MoMnIr2 [P4/mmm] by DFT (r2SCAN) → saturation magnetization 0.29 T, electron spin polarisation at εF -13 %
KCuTeBr6 [No. 5] by r²SCAN+rVV10 → electron effective mass along the b axis 1.9 m_e, effective mass of electrons at an angle of 19° to [10−1] 2.1 m_e, effective mass of electrons at an angle of 21° to [101] 5.1 m_e
V3Ru3Si2 [R3m] by DFT (r2SCAN) → imaginary part of the interband dielectric function at 0.5 eV 35, imaginary part of the interband dielectric function at 0.75 eV 23, imaginary part of the interband dielectric function at 1 eV 21, imaginary part of the interband dielectric function at 1.25 eV 22, imaginary part of the interband dielectric function at 1.5 eV 30, imaginary part of the interband dielectric function at 2 eV 29
CaPt4Ga6 [P-6m2] by DFT (r2SCAN) → L* (CIELAB colour) 85, a* -1, yellowness (b*) 12, CIELAB chroma C* 12
Ti3Ga2Al3 [Pmmm] by DFT (r2SCAN) → bulk modulus B 119 GPa
NaBaUO4 [No. 107] by r²SCAN+U → closest U–O contact distance 2.02 Å, closest Na–O contact distance 2.39 Å, closest Ba–O contact distance 2.47 Å
SmTiGe [No. 129] by DFT (r2SCAN) → elastic stiffness constant C11 143 GPa, elastic stiffness constant C12 75.2 GPa, elastic stiffness constant C13 44.0 GPa, elastic stiffness constant C33 151 GPa, elastic stiffness constant C44 53.9 GPa, elastic stiffness constant C66 85.7 GPa
MnIn2SnCl6 [R-3] by r²SCAN+U+rVV10 → net magnetic moment μ 0.00 μB per atom